Simulation summary

[DFT-r2SCAN] trigonal U2AsN2 (P-3m1): maximum ρλ over the transport axes = 55.9 ×10⁻¹⁶ Ω m², spin polarisation of the current = 100 %
[DFT-r2SCAN] Y4TeS3 (P63/mmc): maximum ρλ over the transport axes = 80.3 ×10⁻¹⁶ Ω m²
[DFT-r2SCAN] tetragonal HoRu2P2 (I4/mmm): maximum ρλ over the transport axes = 19.7 ×10⁻¹⁶ Ω m²
[DFT-r2SCAN] Pd3PtSi2 (Pmc21): maximum ρλ over the transport axes = 33.5 ×10⁻¹⁶ Ω m²
[DFT-r2SCAN] monoclinic Li2Ta3N5 (C2/m): maximum ρλ over the transport axes = 38.3 ×10⁻¹⁶ Ω m²
[DFT-r2SCAN] hexagonal LaPd6As4 (P-6m2): maximum ρλ over the transport axes = 24.1 ×10⁻¹⁶ Ω m²
[DFT-r2SCAN] Ni2Au2In (Imma): maximum ρλ over the transport axes = 14.3 ×10⁻¹⁶ Ω m²
[DFT-r2SCAN] tetragonal Ta4WMn (P4/mmm): maximum ρλ over the transport axes = 17.4 ×10⁻¹⁶ Ω m²
[DFT-r2SCAN] tetragonal LaRh2Al2 (P4/nmm): maximum ρλ over the transport axes = 29.5 ×10⁻¹⁶ Ω m²
[DFT-r2SCAN] orthorhombic Sr3Au9Ge2 (Pnnm): maximum ρλ over the transport axes = 31.6 ×10⁻¹⁶ Ω m²
[DFT-r2SCAN] hexagonal Hf3Ni2Au3 (P-62m): maximum ρλ over the transport axes = 25.0 ×10⁻¹⁶ Ω m²
[DFT-r2SCAN] BaAgAuZn2 (Imm2): maximum ρλ over the transport axes = 20.2 ×10⁻¹⁶ Ω m²